Computed values

With PBE0-D3(BJ)//ωB97X-D3(BJ), we obtain for the gas-phase dissociative electron attachment e⁻ + ReO3(OMe) → ReO2(OMe) + O⁻ (remark: not checked against measurements) a reaction threshold energy from thermochemistry at 0 K of 4.51 eV.
With PBEsol on rescaled r2SCAN geometries, we obtain for an unsupported 1.71-nm-thick nanosheet with (100) faces, made of PtAl (space group P2_13, #198) (at 300 K, transport along the less conducting in-plane <100> axis, 14 atomic layers thick, two Al/Pt surfaces each cut 0.92 Å above the adjacent Al/Pt layer) (remark: not checked against measurements) a ballistic conductance normalised to width of 4.87 G₀/nm, a conductance per unit cross-section in the ballistic limit of 0.222 ×10¹⁵ S/m², a ballistic conductance per area normalized to the bulk value of 1.06 and a conductivity ratio σ/σ_bulk assuming equal, constant relaxation times of 0.974.
Calculations on one Co atom on free-standing monolayer 1T-PtSe2 with one Pt vacancy (where it lands from above) with r2SCAN+rVV10 yield a Bader charge of Co of 0.56 e and a minimum Co–Se distance of 2.36 angstrom.
With DD-RSH-CAM, we obtain for interstitial W in alpha-Al2O3 (space group R-3c) (remark: a lower state may be missing; spin-orbit coupling matters here, and is left out; less sure for a partly filled d or f shell; the host's gap may be too wide; this method missed its lab check) an E(+1/+2) - E_VBM of 6.89 eV, an E_CBM - E(+1/+2) of 3.09 eV, an E(0/+1) - E_VBM of 7.61 eV, an E_CBM - E(0/+1) of 2.37 eV, an E(-2/0) - E_VBM of 8.41 eV and an E_CBM - E(-2/0) of 1.57 eV.
Calculations on the gas-phase reaction Sc(SiMe3)3 → Sc(SiMe3)2 + SiMe3 with ωB97M(2)//PBE0-D3(BJ) (remark: not checked against measurements) yield a bond-breaking enthalpy at 298 K of 210.7 kJ mol⁻¹.
With PBEsol ΔSCF on r2SCAN+rVV10 geometries, we obtain for a C atom (in C5H11O2; bonded to 3 H and C; one of 3 alike) of reacted tBuCOOH (turned into C5H11O2 (with H from the slab, on Si)) on Si0.5Ge0.5(100)-(2×1), with one H on each dimer atom (coverage 0.82 per nm²) (remark: one random arrangement of the alloy; other products may be lower) a binding energy E_b of the carbon 1s level with respect to the vacuum level of the surface without adsorbates (calibrated to one measured line) of 289.70 eV.
With DFT (LDA), we obtain for a 5-layer stack of MoS2 in AbA BcB CaC AcA CbC stacking (stacking sequence read from the bottom up, capital letters denote anions) (remark: not checked against measurements) an interplanar spacing across the van der Waals gap between layers 1 and 2 from the bottom of 2.892 angstrom, an interplanar spacing across the van der Waals gap between layers 2 and 3 from the bottom of 2.896 angstrom, an interplanar spacing across the van der Waals gap between layers 3 and 4 from the bottom of 2.928 angstrom and an interplanar spacing across the van der Waals gap between layers 4 and 5 from the bottom of 2.895 angstrom.
Calculations on the reaction Ta(NH3)Cl* → Ta(NH3)* + Cl* on N-terminated ε-TaN(10-11) with harmonic transition-state theory on optB88-vdW//rev-vdW-DF2 (remark: the same calculation in rev-vdW-DF2 missed its lab check on barriers) yield a log10(k_f/s⁻¹) at 200 °C of 6.2, a log10(k_f/s⁻¹) at 300 °C of 7.3, a log10(k_f/s⁻¹) at 400 °C of 8.1 and a log10 of the backward rate constant in site⁻¹ s⁻¹ at 300 °C and unit coverages of 8.1.